We ran r²SCAN+D3(BJ) on a substitutional Li impurity at the Ag site in PtAg2Cu3 (Pmmm) (1-in-12 replacement) and found that its substitution energy is -0.90 eV.
When Mn2SiGe (P2_1) is calculated with r2SCAN meta-GGA (remark: doubtful), the enthalpy of mixing ΔH_mix from the P213 end members MnSi and MnGe is 28.06 meV per atom.
We ran DFT (PBEsol) on a neutral Sn-on-Se antisite (next to 2 Ge and 1 Sn) in a sheet of Ge6SnSe8 (30-atom cell, from the pure elements) and found that its defect formation enthalpy ΔHf is 1.38 eV.
When a substitutional W impurity at the Sc site in 2H-ScCuO2 (P6_3/mmc) (1-in-8 replacement) is calculated with r2SCAN meta-GGA, the net spin magnetic moment per cell is 3.001 μ_B and the maximum local spin moment is 2.159 μ_B.
We ran r2SCAN meta-GGA on a neutral C-site vacancy (site 2 of 3) in Zr6C5O (C2/m) (36-atom host supercell) and found that its mean outward relaxation of the nearest neighbours around the defect is 0.096 Å and its max. displacement of host atoms is 0.117 Å.
When Rh5CuAl6 (Immm) is calculated with r²SCAN+rVV10+SOC (remark: doubtful: it includes the strain energy of another functional's geometry), the formation enthalpy is -0.98 eV per atom.
When RhCu2Zn5 (C2/m) is calculated with r2SCAN meta-GGA, the lattice constant a is 5.392 Å, the b-axis lattice constant is 5.392 Å and the length of lattice vector c is 7.616 Å.
When NaLi2CoF6 (R3) is calculated with PBEsol0, the computed HOMO-LUMO gap is 4.620 eV and the maximum local spin moment is 3.303 μ_B.
When a substitutional Br impurity at the Se site (6-fold site) in CsCuZrSe3 (Cmcm) (1-in-18 replacement) is calculated with DFT (PBEsol) (remark: doubtful), the substitution energy is -0.10 eV.
We ran rVV10 on a substitutional Sb impurity at the W site in W2MoReS8 (Imm2) (1-in-4 replacement) (remark: doubtful: the average over energy may be far from the value at the Fermi level itself, and can even change the other way) and found that its mean density of states in a window of roughly ±0.4 eV centred on EF is 0.406 states/eV per atom.
We ran PBEsol+D3 on the (110) facet of NaAgC2 (P4/mmm) (thickness t = 15.8 Å) and found that its valence band maximum below the vacuum level is 5.35 eV.
When LaUAs2 (P4/mmm) is calculated with PBEsol+D3(BJ), the magnetization M is 0.62 Bohr magnetons per atom.
When Pb6SnSe4Te3 (Cm) is calculated with HSE06 hybrid DFT, the computed largest eigenvalue gap in the neighborhood of the Fermi level is 0.604 eV and the computed HOMO-LUMO gap is 0.604 eV.
We ran DFT (PBEsol) on the (100) facet of Ti2RuNiGe2 (Pmn2_1) (thickness t = 7.6 Å) and found that its mean density of states in a window of roughly ±0.2 eV centred on EF is 0.870 states/eV per atom.
When a substitutional As impurity at the Ge site in GeSi7 (R-3m) (+0.8% (0001) biaxial strain ({111} of the parent cubic lattice), 14.3% As-doped) is calculated with DFT (PBEsol), the mean density of states in a window of roughly ±0.4 eV centred on EF is 0.465 states/eV per atom.
We ran r²SCAN+D4 on the (100) facet of Li2ZnSiS4 (I-4) (thickness t = 8.3 Å) and found that its EA is 2.97 eV.
We ran DFT (PBEsol) on the (100) surface of Ba2MgP2 (Cmc21) (4.4 Å film) and found that its surface energy γ is 0.63 J m-2.
When a substitutional P impurity at the Se site (next to 3 Cu and 1 Ti) in TiCu6GeSe8 (I-4m2) (1-in-16 replacement) is calculated with r²SCAN+SOC, the mean density of states in a window of roughly ±0.4 eV centred on EF is 0.559 states/eV per atom.
We ran r2SCAN meta-GGA on a neutral La vacancy in LaAl3Si (I4mm) (25-atom cell, from the pure elements) and found that its defect formation enthalpy ΔHf is 3.22 eV.
We ran r2SCAN meta-GGA on the (101) facet of Hf4ZrCu (P4/mmm) (thickness t = 12.1 Å) and found that its average nearest-neighbor distance is 2.904 Å, its vertical distance between the film's topmost and bottommost nuclei is 10.98 Å and its shortest interatomic contact is 2.742 Å.
We ran PET-OMat-S (machine-learned potential) on a neutral Co-site vacancy (site 3 of 3) in Co7Pd (P-6m2) (cobalt-rich, 24 atoms/cell) and found that its defect formation enthalpy ΔHf is 1.65 eV.
We ran r²SCAN+rVV10 on a substitutional Ca impurity at the Tl site (6-fold site) in thallium molybdate (C2) (1-in-8 replacement) and found that its computed largest eigenvalue gap in the neighborhood of the Fermi level is 3.036 eV and its computed HOMO-LUMO gap is 0.000 eV.
When Ba2ScBiO2Te3 (Cm) is calculated with TPSS (remark: doubtful: it includes the strain energy of another functional's geometry), the formation enthalpy is -1.85 eV per atom.
When a substitutional Cr impurity at the Ge site in A15 V3Ge (1-in-8 replacement) is calculated with PET-OMat-S (machine-learned potential), the substitution energy is 0.98 eV.
When a substitutional Sb impurity at the As site (4-fold site) in Ca2Cu4GeAs3 (C222) (1-in-9 replacement) is calculated with HSE06 hybrid DFT, the substitution energy is 0.25 eV.
We ran DFT (PBEsol) on a substitutional Br impurity at the Te site (7-fold site) in Sc7Si2Te2 (Imm2) (1-in-6 replacement) and found that its substitution energy is 0.30 eV.
We ran HSE06 hybrid DFT on a substitutional W impurity at the Hf site in HfZrNbN3 (P-6m2) (1-in-8 replacement) and found that its mean density of states in a window of roughly ±0.4 eV centred on EF is 0.200 states/eV per atom.
We ran rev-vdW-DF2 on a neutral Zr antisite on the Hf site (site 1 of 2) in Hf2Zr2TiSe10 (P3m1) (relative to the pure elements, supercell of 45 atoms) (remark: doubtful: it includes the strain energy of another functional's geometry) and found that its defect formation enthalpy ΔHf is 0.04 eV.
We ran r2SCAN meta-GGA on MnAlSi (P4/nmm) and found that its mean density of states in a window of roughly ±0.2 eV centred on EF is 0.306 states/eV per atom, its electron spin polarization in an energy window around EF is 28.89 % and its maximum local spin moment is 2.257 μ_B.
We ran optB88-vdW on a (101) slab of calcium chloride (approx. thickness 14 Å, I instead of the outermost Cl) and found that its EA is 2.74 eV.
When a neutral Hf-site vacancy in HfFe4Pt (F-43m) (relative to the pure elements, supercell of 24 atoms) is calculated with DFT (PBEsol), the defect formation enthalpy ΔHf is 5.00 eV.
When CuIn (P6/mmm) is calculated with TM, the mean density of states in a window of roughly ±0.2 eV centred on EF is 0.340 states/eV per atom.